RPBE on rescaled r2SCAN geometries run on ruthenium (Ru) [P6₃/mmc], H_i–S_Ru defect pair, 96-site supercell (remark: not checked against measurements; only an order of magnitude, with no vibrational entropy) finished: log10 of the equilibrium association constant K = [XY]/([X][Y]) in dilute solution at 100 °C (pair and free-solute concentrations per host atom) = 4.0, log10 of the equilibrium association constant K = [XY]/([X][Y]) in dilute solution at 400 °C (pair and free-solute concentrations per host atom) = 2.5